Simulation summary

Q: What does LDA give for Ge substituting for C (next to 1 Ti and 3 W) in C3 Si1 Ti1 W1 [P3m1] (1 out of 12)?
A: The electronic density of states near the Fermi level (within about 0.4 eV) is 0.339 states/eV per atom.

Q: What does BEEF-vdW give for MoP [I41md] (remark: doubtful: it includes the strain energy of another functional's geometry)?
A: The formation energy is -0.60 eV atom⁻¹.